With DD-PBE0 on HSE06 geometries, we obtain for the Y–Ti complex (YHf–TiHf) in o-HfO$_2$ in Pca2$_1$ (charge 0, spin 1/2, about C1 symmetry, nucleus: Hf with 7 O at 2.04 to 2.22 Å, 3.19 Å from the atom with the most spin) (remark: hardly checked against measurements for such a metal; a lower, rearranged state exists; the electron may be partly the host's own; the isotropic part lacks core polarization) a ¹⁷⁷Hf isotropic hyperfine parameter a$_{iso}$ of -5.22 MHz and a ¹⁷⁷Hf anisotropic hyperfine parameter b (A∥ = a + 2b) of -0.19 MHz.